According to r²SCAN+rVV10, the etch reaction 1/2 Al2O3(s) + 3 H(Me2amd)(g) → Al(Me2amd)3(g) + 1.5 H2O(g) (Me2amd = N,N'-dimethylacetamidinate) of bulk Al2O3 (R-3c) has an overall reaction energy per atom removed of 1.84 eV. According to ωB97M-V//r²SCAN+rVV10, the reaction Hf* + 4 F* + TMEDA(g) → Hf vacancy + HfF4(TMEDA)(g) (TMEDA = tetramethylethylenediamine) at a top Hf atom (originally bonded to 6 F) on amorphous HfF₄ (1.39 nm² surface cell) (remark: not checked against measurements; one site of one small amorphous model) has an overall reaction energy per atom removed of 0.86 eV. At the HSE06-D3(BJ)//r²SCAN+rVV10 level, the reaction Al* + 3 F* + 2 HCOOH(g) → Al vacancy + AlF(HCOO)2(g) + 2 HF(g) at a top Al atom (originally bonded to 5 F) on α-AlF₃(01-12) (CN = 5 site) (1.92 nm² surface cell) (remark: r2SCAN+rVV10 missed its lab check on which materials etch) shows an overall reaction energy per atom removed of 5.01 eV. According to r²SCAN+rVV10, the reaction Hf* + 4 F* + 2 HBr(g) → Hf vacancy + HfF2Br2(g) + 2 HF(g) at a top Hf atom (originally bonded to already come out onto the surface, 6.3 Å from its site, and has 6 F) on fluorinated monoclinic HfO₂(-111) surface at a F coverage of 18.3 nm⁻² (on a reconstructed surface, cell area 1.31 nm²) (remark: this method missed its lab check on which materials etch; the surface has many rebuilt forms, and lower ones may exist; the surface is metastable, as it has a lower form) has an overall reaction energy per atom removed of 3.21 eV.